HSE gives monoclinic O4TiV (P2_1/m, no. 11) a magnetic moment of 0.17 μB per atom.
GGA-PBEsol gives rhombohedral Mn3RhTe8 (R-3m, no. 166) a magnetic moment of 0.74 μB per atom.